formula; space group; case; functional; remark; result
Al3Ru2Zn; P4/mmm; Mg at the Zn position (Mg(Zn)), 1 out of 4; rMS-RPBEl; -; density of states within about 0.4 eV of the Fermi level 0.312 states/eV per atom
AgGa2InLa; F222; -; optPBE-vdW; -; density of states within about 0.4 eV of the Fermi level 0.326 states/eV per atom
Ir2SnTi2; P4/mbm; neutral Sn vacancy (V(Sn)), supercell of 30 atoms; PBEsol; -; density of states within about 0.4 eV of the Fermi level 0.570 states/eV per atom
nickel disilicide (NiSi2); I4/mmm; Co at the Ni position (Co(Ni)), -0.75% biaxial strain in the (001) plane, 1/8 doping; TPSS; -; density of states within about 0.4 eV of the Fermi level 0.259 states/eV per atom
As2CaNi2Y; P63/mmc; neutral antisite Ca on the As sublattice (Ca(As)), supercell of 36 atoms; HSE06; -; density of states within about 0.4 eV of the Fermi level 0.274 states/eV per atom
Cu5RuTi6; P4mm; neutral antisite Ti on the Ru sublattice (Ti(Ru)), supercell of 48 atoms; LDA; -; density of states within about 0.4 eV of the Fermi level 0.780 states/eV per atom
AlGe2LaTi; I-4m2; -; HSEsol; -; density of states within about 0.4 eV of the Fermi level 0.502 states/eV per atom
Ni7Ti; P-6m2; -; r2SCAN; -; "density of states within about 0.4 eV of the Fermi level 1.107 states/eV per atom; spin polarisation near the Fermi level -54.86 %; largest spin moment on one atom 0.676 μB"
WGe2; I4/mmm; Ta substituting for W, 1 in 9; PBEsol; -; density of states within about 0.4 eV of the Fermi level 0.292 states/eV per atom
Sn3Si5C3Ge5; Pm; P substituting for Ge (site 1 of 5), 1 in 10; r2SCAN+SOC; -; density of states within about 0.4 eV of the Fermi level 0.130 states/eV per atom
CCoCuLa2; P4/mmm; neutral antisite Co on the C sublattice (Co(C)), supercell of 30 atoms; r2SCAN; -; density of states within about 0.4 eV of the Fermi level 0.620 states/eV per atom
Mo4Cr3; I4/mmm; -; r2SCAN; -; density of states within about 0.4 eV of the Fermi level 0.718 states/eV per atom
Ga2SiTa5; Fmmm; -; AM05; -; density of states within about 0.4 eV of the Fermi level 0.420 states/eV per atom
C2HfTa3; P-3m1; Zr at the Hf position (Zr(Hf)), 1 out of 6; rMS-RPBEl; -; density of states within about 0.4 eV of the Fermi level 0.506 states/eV per atom
AgAlAu4Zn2; R-3m; -; BEEF-vdW; -; density of states within about 0.4 eV of the Fermi level 0.264 states/eV per atom
Au3Cu5Sn8; P-3m1; neutral interstitial H (H(i)), supercell of 48 atoms; HISS; -; density of states within about 0.4 eV of the Fermi level 0.268 states/eV per atom
C3CrTaZr; Imm2; B at the C position (B(C)) (site 1 of 3), 1 out of 15; HSE06; -; "density of states within about 0.4 eV of the Fermi level 0.153 states/eV per atom; spin polarisation near the Fermi level 26.79 %; net spin moment of the cell 12.98 μB; largest spin moment on one atom 2.588 μB"
CuTe2Zr6; P31m; -; HSE06; -; density of states within about 0.4 eV of the Fermi level 0.461 states/eV per atom
Rb2PdAgF6; I4/mmm; -; PBEsol; -; density of states within about 0.4 eV of the Fermi level 0.295 states/eV per atom
Ag2CaGa; Pnma; -; LDA; -; density of states within about 0.4 eV of the Fermi level 0.370 states/eV per atom
1T-VSe2; P-3m1; -; r2SCAN+D3(BJ); -; "density of states within about 0.4 eV of the Fermi level 0.589 states/eV per atom; spin polarisation near the Fermi level 79.30 %; largest spin moment on one atom 1.371 μB"
Zr2Si; I4/mcm; Sn substituting for Si, 1 in 8; vdW-DF3-opt2; -; density of states within about 0.4 eV of the Fermi level 0.627 states/eV per atom
LaSeSn; I4/mmm; neutral antisite Se on the Sn sublattice (Se(Sn)), supercell of 30 atoms; PBEsol; -; density of states within about 0.4 eV of the Fermi level 0.493 states/eV per atom
Zr2Pd9Al; P4/mmm; -; HSE03; -; density of states within about 0.4 eV of the Fermi level 0.188 states/eV per atom
CoGa10NiSc2; P4/mmm; neutral antisite Sc on the Ga sublattice (Sc(Ga)) (next to 2 Co, 7 Ga and 2 Sc), supercell of 28 atoms; r2SCAN; -; density of states within about 0.4 eV of the Fermi level 0.334 states/eV per atom
CuMg3Y2; P63/mmc; Mn at the Mg position (Mn(Mg)), dopant: Mn, 16.7%; PBEsol; -; "density of states within about 0.4 eV of the Fermi level 1.038 states/eV per atom; spin polarisation near the Fermi level -17.73 %; net spin moment of the cell 2.67 μB; largest spin moment on one atom 3.455 μB"
AuSn3Sr2Zn4; C222; Co at the Zn position (Co(Zn)) (site 2 of 3), 1 out of 12; r2SCAN; -; "density of states within about 0.4 eV of the Fermi level 0.333 states/eV per atom; spin polarisation near the Fermi level -3.80 %; net spin moment of the cell 1.925 μB; largest spin moment on one atom 1.795 μB"
S8Ta2VW; P-6m2; -; r2SCAN-L; doubtful; density of states within about 0.4 eV of the Fermi level 0.374 states/eV per atom
Sc4SnGeN; Cmcm; -; r2SCAN+D3(BJ); -; "density of states within about 0.4 eV of the Fermi level 0.647 states/eV per atom; energy of mixing from Sc4Sn2N and Sc4Ge2N in the I4/mmm structure 17.91 meV/atom"
NbTe5; Cmcm; neutral Nb self-interstitial (Nb(i)), supercell of 36 atoms; r2SCAN+D3(BJ); -; density of states within about 0.4 eV of the Fermi level 0.327 states/eV per atom
Hf6HgBiPb; P-6; -; HSE06; -; density of states within about 0.4 eV of the Fermi level 0.465 states/eV per atom
GeLa6S2Te3; C2/m; -; LDA; -; density of states within about 0.4 eV of the Fermi level 0.429 states/eV per atom